Nb₄FeSi [P4/mcc]
functional: DFT (r2SCAN)
energy of formation: -0.26 eV/atom